Simulation summary

## InAl7N8 [Cm], aluminum-site molybdenum, an ordered alloy, on the 4b site with 4 N neighbours at a mean 1.90 Å, with chemical potentials relative to the elements of -1.07 eV for Mo and -3.06 eV for Al
r²SCAN with HSE06 band edges results
remark: not checked against measurements
formation energy at the VBM for charge state +2: -2.02 eV
formation energy at the VBM for charge state +1: -0.25 eV
formation energy at the VBM for charge state 0: 3.28 eV
formation energy at the VBM for charge state -1: 7.82 eV
formation energy at the VBM for charge state -2: 12.43 eV
formation energy (E_F = E_g/2): 2.01 eV

## monoclinic arsenic telluride, silicon interstitial defect, in the growth that favours it most, with chemical potentials relative to the elements of -0.28 eV for Si
r²SCAN+rVV10 with HSE06 band edges results
remark: a lower state may be missing; not checked against measurements
formation energy at the VBM for charge state +4: 0.30 eV
formation energy at the VBM for charge state +2: 0.30 eV
formation energy (E_F = E_g/2): 1.06 eV

## wurtzite cadmium selenide, cadmium-site hafnium, in the growth that favours it most, with chemical potentials relative to the elements of -1.73 eV for Hf and 0 eV for Cd
r²SCAN+rVV10 with HSE06 band edges results
remark: not checked against measurements
formation energy at the VBM for charge state +2: -1.23 eV
formation energy (E_F = E_g/2): 0.36 eV

## YAl3N4 [Cm], yttrium-site hafnium, an ordered alloy, in the growth that favours it most, with chemical potentials relative to the elements of -1.27 eV for Hf and -1.03 eV for Y
r²SCAN with HSE06 band edges results
remark: the host itself is unstable; the chemical potentials are unsure; not checked against measurements
formation energy at the VBM for charge state +1: -3.29 eV
formation energy at the VBM for charge state -1: 4.90 eV
formation energy (E_F = E_g/2): -1.44 eV

## anatase titanium dioxide, titanium-site tin, in the growth that favours it most, with chemical potentials relative to the elements of 0 eV for Sn and -4.39 eV for Ti
r²SCAN with HSE06 band edges + a polaron self-interaction correction results
remark: not checked against measurements
formation energy at the VBM for charge state +1: 0.04 eV

## rhombohedral antimony telluride, antimony-site phosphorus, in the growth that favours it most, with chemical potentials relative to the elements of 0 eV for P and -0.33 eV for Sb
r²SCAN+rVV10 with HSE06 band edges results
remark: an unsure finite-size correction; not checked against measurements
formation energy at the VBM for charge state 0: 0.61 eV
formation energy (E_F = E_g/2): 0.61 eV

## 3C-silicon carbide [F-43m], arsenic interstitial defect, in the growth that favours it most, with chemical potentials relative to the elements of 0 eV for As
r²SCAN with HSE06 band edges results
remark: a lower state may be missing; the guest may have taken a host atom's site; not checked against measurements
formation energy at the VBM for charge state +2: 6.29 eV
formation energy at the VBM for charge state +1: 7.53 eV
formation energy (E_F = E_g/2): 8.52 eV

## fluorite ceria, cerium-site indium, in the growth that favours it most, with chemical potentials relative to the elements of -2.98 eV for In and -8.97 eV for Ce
r²SCAN with HSE06 band edges results
remark: not checked against measurements
formation energy at the VBM for charge state +2: 0.43 eV
formation energy at the VBM for charge state +1: 1.26 eV
formation energy at the VBM for charge state 0: 2.88 eV
formation energy at the VBM for charge state -1: 3.59 eV
formation energy (E_F = E_g/2): 1.78 eV

## zinc-blende cadmium sulfide, sulfur-site carbon, in the growth that favours it most, with chemical potentials relative to the elements of 0 eV for C and -1.61 eV for S
r²SCAN with HSE06 band edges results
remark: not checked against measurements
formation energy at the VBM for charge state 0: 4.97 eV
formation energy at the VBM for charge state -1: 6.12 eV
formation energy at the VBM for charge state -2: 8.18 eV
formation energy (E_F = E_g/2): 4.97 eV

## diamond cubic silicon [Fd-3m], substitutional germanium dopant, in the growth that favours it most, with chemical potentials relative to the elements of 0 eV for Ge and 0 eV for Si
r²SCAN with HSE06 band edges results
remark: not checked against measurements
formation energy at the VBM for charge state 0: 0.04 eV
formation energy (E_F = E_g/2): 0.04 eV

## rhombohedral yttrium oxyfluoride [R-3m], yttrium-site tin, with chemical potentials relative to the elements of 0 eV for Sn and 0 eV for Y
r²SCAN with HSE06 band edges results
remark: not checked against measurements
formation energy at the VBM for charge state +1: 3.59 eV
formation energy at the VBM for charge state 0: 7.34 eV
formation energy at the VBM for charge state -1: 10.90 eV
formation energy (E_F = E_g/2): 6.91 eV

## monoclinic zirconia [P21/c], oxygen-site selenium, on the 4e site with 3 Zr + 1 O neighbours at a mean 2.21 Å, in the growth that favours it most, with chemical potentials relative to the elements of -1.51 eV for Se and -4.76 eV for O
r²SCAN with HSE06 band edges results
remark: not checked against measurements
formation energy at the VBM for charge state +3: -2.87 eV
formation energy at the VBM for charge state +2: -1.47 eV
formation energy at the VBM for charge state +1: 1.05 eV
formation energy at the VBM for charge state 0: 3.06 eV
formation energy at the VBM for charge state -1: 8.43 eV
formation energy at the VBM for charge state -2: 13.40 eV

## α-aluminum fluoride [R-3c], aluminum-site arsenic, in the growth that favours it most, with chemical potentials relative to the elements of 0 eV for As and -6.41 eV for Al
r²SCAN with HSE06 band edges results
remark: not checked against measurements
formation energy at the VBM for charge state +1: -1.56 eV
formation energy at the VBM for charge state 0: 2.01 eV
formation energy at the VBM for charge state -1: 10.77 eV
formation energy (E_F = E_g/2): 2.01 eV

## GeSi3 [P-4m2], germanium-site chromium, an ordered alloy, in the growth that favours it most, with chemical potentials relative to the elements of -0.79 eV for Cr and 0 eV for Ge
r²SCAN with HSE06 band edges results
remark: not checked against measurements
formation energy at the VBM for charge state 0: 3.07 eV
formation energy at the VBM for charge state -1: 3.92 eV
formation energy (E_F = E_g/2): 3.07 eV

## rutile tin dioxide, oxygen-site sulfur, in the growth that favours it most, with chemical potentials relative to the elements of -0.5 eV for S and -2.57 eV for O
r²SCAN with HSE06 band edges results
remark: not checked against measurements
formation energy at the VBM for charge state +2: 0.10 eV
formation energy at the VBM for charge state +1: 1.18 eV
formation energy at the VBM for charge state 0: 2.37 eV
formation energy (E_F = E_g/2): 2.37 eV

## A-type lanthanum oxide, lanthanum-site rhodium, with the pure elements as reservoirs
HSE results
remark: an unsure finite-size correction; a hybrid suits this metal reservoir poorly; not checked against measurements
formation energy at the VBM for charge state +6: 2.90 eV

## corundum-type gallium oxide, gallium-site palladium, in the growth that favours it most, with chemical potentials relative to the elements of -0.08 eV for Pd and -3.53 eV for Ga
r²SCAN with HSE06 band edges results
remark: not checked against measurements
formation energy at the VBM for charge state +1: -1.47 eV
formation energy at the VBM for charge state 0: 1.50 eV
formation energy at the VBM for charge state -1: 4.96 eV
formation energy at the VBM for charge state -2: 10.40 eV
formation energy (E_F = E_g/2): 0.85 eV

## 2H-WS2 [P63/mmc], Au on W's site, in the growth that favours it most, with chemical potentials relative to the elements of -0.18 eV for Au and -2.74 eV for W
r²SCAN+rVV10 with HSE06 band edges results
remark: a lower state may be missing; the defect may not keep this charge in a larger cell; not checked against measurements
formation energy at the VBM for charge state -3: 8.48 eV

## sphalerite zinc selenide, aluminum interstitial defect, in the growth that favours it most, with chemical potentials relative to the elements of -0.07 eV for Al
r²SCAN with HSE06 band edges + a hydrogenic model with r²SCAN's band mass results
remark: a lower state may be missing; not checked against measurements
formation energy at the VBM for charge state 0: 3.58 eV

## cubic yttrium oxide [Ia-3], yttrium-site tungsten, on the 8a site with 6 O neighbours at a mean 2.28 Å, in the growth that favours it most, with chemical potentials relative to the elements of 0 eV for W and -4.26 eV for Y
r²SCAN with HSE06 band edges results
remark: not checked against measurements
formation energy at the VBM for charge state +3: -7.77 eV
formation energy at the VBM for charge state +2: -5.04 eV
formation energy at the VBM for charge state +1: -1.50 eV
formation energy at the VBM for charge state 0: 2.54 eV
formation energy at the VBM for charge state -1: 7.97 eV
formation energy (E_F = E_g/2): 0.62 eV

## rhombohedral barium titanate, barium-site chromium, in the growth that favours it most, with chemical potentials relative to the elements of 0 eV for Cr and -2.77 eV for Ba
r²SCAN with HSE06 band edges results
remark: not checked against measurements
formation energy at the VBM for charge state +4: -4.94 eV
formation energy at the VBM for charge state +3: -4.33 eV
formation energy at the VBM for charge state +2: -2.26 eV
formation energy at the VBM for charge state +1: -0.97 eV
formation energy at the VBM for charge state 0: 1.81 eV
formation energy (E_F = E_g/2): 1.01 eV

## wurtzite GaN [P63mc], Sr on Ga's site, in the growth that favours it most, with chemical potentials relative to the elements of -1.27 eV for Sr and -0.27 eV for Ga
r²SCAN with HSE06 band edges results
remark: not converged with the cell's size; not checked against measurements
formation energy at the VBM for charge state +1: 3.95 eV
formation energy at the VBM for charge state -1: 5.32 eV
formation energy (E_F = E_g/2): 3.72 eV

## wurtzite zinc oxide, oxygen-site fluorine, in the growth that favours it most, with chemical potentials relative to the elements of -3.9 eV for F and -3.28 eV for O
r²SCAN with HSE06 band edges + a hydrogenic model with r²SCAN's band mass results
remark: not checked against measurements
formation energy at the VBM for charge state 0: 0.41 eV

## 2H-molybdenum diselenide, molybdenum-site tin, in the growth that favours it most, with chemical potentials relative to the elements of -0.58 eV for Sn and -1.52 eV for Mo
r²SCAN+rVV10 with HSE06 band edges results
remark: not converged with the cell's size; the defect may not keep this charge in a larger cell; not checked against measurements
formation energy at the VBM for charge state +2: 3.40 eV

## HfZrO4 [Cmmm], Al on Zr's site, in the growth that favours it most, with chemical potentials relative to the elements of -6.62 eV for Al and -9.04 eV for Zr
r²SCAN with HSE06 band edges results
remark: the host itself is unstable; the chemical potentials are unsure; not checked against measurements
formation energy at the VBM for charge state +1: 2.02 eV
formation energy at the VBM for charge state -1: 3.15 eV
formation energy (E_F = E_g/2): 0.50 eV

## ferroelectric lithium niobate, lithium-site molybdenum, in the growth that favours it most, with chemical potentials relative to the elements of 0 eV for Mo and -2.19 eV for Li
r²SCAN with HSE06 band edges results
remark: an unsure finite-size correction; not checked against measurements
formation energy at the VBM for charge state +5: -15.56 eV
formation energy at the VBM for charge state +4: -12.87 eV
formation energy (E_F = E_g/2): -2.99 eV

## cubic indium oxide, indium-site phosphorus, on the 24d site with 6 O neighbours at a mean 2.19 Å, in the growth that favours it most, with chemical potentials relative to the elements of -1.35 eV for P and -0.02 eV for In
r²SCAN with HSE06 band edges results
remark: not checked against measurements
formation energy at the VBM for charge state +2: -3.56 eV
formation energy (E_F = E_g/2): -0.96 eV

## alpha-silicon nitride [P31c], silicon-site yttrium, on the 6c site with 4 N neighbours at a mean 1.74 Å, in the growth that favours it most, with chemical potentials relative to the elements of -3.22 eV for Y and -1.6 eV for Si
r²SCAN with HSE06 band edges results
remark: not converged with the cell's size; not checked against measurements
formation energy at the VBM for charge state +2: 3.75 eV
formation energy at the VBM for charge state 0: 4.36 eV
formation energy at the VBM for charge state -1: 6.15 eV
formation energy (E_F = E_g/2): 3.08 eV

## HfO2 [Pca21], interstitial Au, in the growth that favours it most, with chemical potentials relative to the elements of 0 eV for Au
r²SCAN with HSE06 band edges results
remark: a lower state may be missing; an unsure finite-size correction; not checked against measurements
formation energy at the VBM for charge state +4: 0.79 eV

## Aurivillius-phase strontium bismuth tantalate [Cmc21], strontium-site antimony, in the growth that favours it most, with chemical potentials relative to the elements of -0.14 eV for Sb and -5.01 eV for Sr
r²SCAN with HSE06 band edges results
remark: not checked against measurements
formation energy at the VBM for charge state +3: -4.72 eV
formation energy at the VBM for charge state +2: -2.85 eV
formation energy at the VBM for charge state +1: -1.95 eV
formation energy (E_F = E_g/2): -0.06 eV

## trigonal tellurium [P3121], ruthenium interstitial defect, in the growth that favours it most, with chemical potentials relative to the elements of -1.24 eV for Ru
r²SCAN+rVV10 with HSE06 band edges results
remark: an unsure finite-size correction; a lower state may be missing; not checked against measurements
formation energy at the VBM for charge state +2: 2.05 eV
formation energy at the VBM for charge state +1: 2.27 eV
formation energy at the VBM for charge state 0: 2.65 eV
formation energy at the VBM for charge state -1: 3.10 eV
formation energy (E_F = E_g/2): 2.58 eV

## zinc-blende InP [F-43m], Cl on P's site, in the growth that favours it most, with chemical potentials relative to the elements of -2.02 eV for Cl and -0.71 eV for P
r²SCAN+rVV10 with HSE06 band edges results
remark: not checked against measurements
formation energy at the VBM for charge state +2: -0.48 eV
formation energy at the VBM for charge state 0: 2.00 eV
formation energy (E_F = E_g/2): 0.94 eV